[r2SCAN+rVV10] Au2SbSe3 in P-1, no. 2: calculated smallest direct gap = 0.85 eV
[GGA-PBEsol] Co2Rh4Be3Al2 in I4/mmm, no. 139: mass per unit volume = 8.23 g cm⁻³, energy relative to competing phases = 47 meV atom⁻¹, density of states at the Fermi level = 0.55 per eV per atom
[r2SCAN+U with independent particles and HSE06's gap, at long wavelengths] MoAsO4 in P21/c, gap: HSE06, wavelength: 490, thickness: 500: long-wavelength refractive index (IPA) = 2.21, zero-frequency birefringence at the independent-particle level = 0.121
[r2SCAN+U] CaNiMoO4(O2) in P-1, no. 2: atomic volume = 12 Å³ per atom
[r²SCAN] AuGa3O6 in Pmc21, no. 26: net magnetic moment μ = 0.0 μB/atom
[r2SCAN+U] Fe4Ga2O9 in C2/m, no. 12: calculated smallest direct gap = 2.18 eV
[r2SCAN+rVV10] RaTe3 in P42/ncm, no. 138: mass per unit volume = 6.68 g cm⁻³, energy relative to competing phases = 53 meV atom⁻¹, energy of cohesion = 3.29 eV/atom
[r²SCAN] TiTa15Fe32Al16 in Im-3m, no. 229: E_form = -0.3 eV/atom